Computed values

Compound; System; Method; Remark; ¹⁷O C_Q [MHz]
low-density amorphous InGaZnO4 (5.24 g/cm³); "O atom (bonded to 2 In and 1 Zn; 3.95 Å from the defect) at an O vacancy holding two H (charge +2; as one H on metal and a hydroxyl; the missing O was bonded to 2 Ga and 1 Zn; nearest metals Ga at 1.7 Å, Ga at 1.9 Å, In at 4.0 Å, Ga at 4.0 Å and Zn at 4.2 Å)"; HSE06 on r²SCAN geometries; "such values missed their lab check; a learned potential made the glass"; 5.67